Computed values

Crystal  Space group  System  Functional  Remark  Result
Sc2SbSe  Pmmn  -  G0W0 from r²SCAN  -  inelastic lifetime τ of 2 eV electrons in the G0W0 approximation 2.4 fs; single-shot GW inelastic MFP of excited electrons at 2 eV 0.4 nm; single-shot GW inelastic MFP of excited electrons at 5 eV 0.6 nm; G0W0 quasiparticle lifetime of holes 2 eV below the Fermi level 8.8 fs; G0W0 hole inelastic mean free path at 2 eV 2.9 nm
O2S4Si4Zr5  I4mm  spin-orbit: if heavy  phonons alone in r²SCAN, at 300 K  -  ρph(300 K) from r2SCAN with any SOC correction 39.54 μΩ·cm; electron λ_mfp (300 K, r2SCAN, any SOC correction applied) 11.8 nm
1T-platinum(IV) sulfide  P-3m1  carriers: holes  PBEsol, with HSE06's band energies  not converged  mobility of holes along the most favourable axis, computed using full matrix elements 41 cm²/(V s); ab-plane hole mobility μh for tetragonal, trigonal or hexagonal symmetry 41 cm²/(V s)
HgK2SnTe4  I-42m  -  HSE06  -  calculated electronic band gap 1.1 eV
Sn3Ti3V2  P6_3/mcm  (10-12) slab  r²SCAN  -  workfunction 4.4 eV
ScNiH6  R-3m  -  r²SCAN  -  shear modulus of elasticity 46 GPa; Young modulus 118 GPa
Cu2KSe2  I4/mmm  spin-orbit: if heavy  r²SCAN  -  r2SCAN resistivity of a square wire of width 8 nm at 300 K, including any spin-orbit correction 48.9 μΩ·cm
Be3CoNi2  P-3m1  (10-13) slab, NM calculation  r²SCAN  -  workfunction 4.9 eV